When As substituting for Ti in C15 TiCo2 (1/8 substitution) is calculated with PBEsol+SOC, the mean density of states in a window of roughly ±0.4 eV centred on EF is 1.460 states/eV per atom, the total magnetic moment per cell is 9.246 Bohr magnetons, the highest spin magnetic moment among all atomic sites is 0.742 Bohr magnetons and the highest atom-resolved orbital moment mL in absolute value is 0.049 Bohr magnetons. When the neutral C self-interstitial in trigonal Nb6C5N (P-31m) (36-atom supercell) is calculated with MS2, the mean density of states in a window of roughly ±0.4 eV centred on EF is 0.390 states/eV per atom. We ran HISS on Ta substituting for Al (site 2 of 2) in D022 VAl3 (I4/mmm) (1 in 27) and found that its mean density of states in a window of roughly ±0.4 eV centred on EF is 0.185 states/eV per atom. We ran LDA on the neutral Mg self-interstitial in orthorhombic Mg-Zr compound MgZr3 (Pmmn) (32-atom supercell) and found that its mean density of states in a window of roughly ±0.4 eV centred on EF is 1.070 states/eV per atom. When triclinic MgAuSe2O6 (P-1) is calculated with PBEsol (remark: doubtful: it relaxed to a cell whose proportions differ from the given one's by over 8%), the mean density of states in a window of roughly ±0.4 eV centred on EF is 0.195 states/eV per atom. We ran r2SCAN+rVV10 on the neutral C self-interstitial in rhombohedral Ge6C (R3m) (42-atom supercell) and found that its mean density of states in a window of roughly ±0.4 eV centred on EF is 0.072 states/eV per atom. When a neutral missing S atom (site 4 of 6) in triclinic Hf3Zr2S6Te4 (P1) (30-atom supercell) is calculated with BEEF-vdW, the mean density of states in a window of roughly ±0.4 eV centred on EF is 0.397 states/eV per atom. When Ti substituting for Nb in tetragonal hafnium niobium antimonide (Hf2NbSb) (P4/mmm) (1/8 substitution) is calculated with BLYP, the mean density of states in a window of roughly ±0.4 eV centred on EF is 0.752 states/eV per atom. When a neutral Ag interstitial in NaCl-type indium arsenide (32-atom supercell) is calculated with HSE06 (remark: doubtful), the mean density of states in a window of roughly ±0.4 eV centred on EF is 0.410 states/eV per atom. We ran rev-vdW-DF2 on monoclinic nickel aluminum phosphide (Ni2AlP) (P21/c) and found that its mean density of states in a window of roughly ±0.4 eV centred on EF is 0.318 states/eV per atom. When a neutral O interstitial in Nb4NiP (P4/mcc) (24-atom cell) is calculated with HSE06, the mean density of states in a window of roughly ±0.4 eV centred on EF is 0.553 states/eV per atom. We ran r²SCAN on P substituting for S (site 2 of 2) in BaLaMn2S5 (P4/mmm) (1 in 20) (remark: not the ground state) and found that its mean density of states in a window of roughly ±0.4 eV centred on EF is 0.171 states/eV per atom, its spin polarisation in the vicinity of the Fermi level is 89.84 %, its total magnetic moment per cell is 35 Bohr magnetons and its highest spin magnetic moment among all atomic sites is 4.096 Bohr magnetons. We ran PBEsol on Mo substituting for Ti in D019 Ti3In (P63/mmc) (1 in 18) and found that its mean density of states in a window of roughly ±0.4 eV centred on EF is 1.216 states/eV per atom. When a neutral Pt vacancy (site 1 of 4) in Pt9Cu2Ga (P4/mmm) (48-atom cell) is calculated with r²SCAN, the mean density of states in a window of roughly ±0.4 eV centred on EF is 0.759 states/eV per atom. When a neutral Mn-on-La antisite in LaMnGe (P4/nmm) (24-atom cell) is calculated with HSE06 (remark: doubtful: the result may owe much to the strain of another method's geometry), the mean density of states in a window of roughly ±0.4 eV centred on EF is 0.451 states/eV per atom and the spin polarisation in the vicinity of the Fermi level is -43.93 %. We ran HSE06 on a neutral Hf vacancy (14-fold site) in Hf6FeGe2 (P31m) (27-atom cell) and found that its mean density of states in a window of roughly ±0.4 eV centred on EF is 0.620 states/eV per atom.